DFT results

| compound | space group | functional | remark | enthalpy of mixing ΔH_mix from the R3m end members BaTiO3 and SrTiO3 [meV atom⁻¹] |
|---|---|---|---|---|
| BST50 | R3m, rhombohedral | PBEsol+U | doubtful: the cell and its end members may not have kept one structure | 6.394 |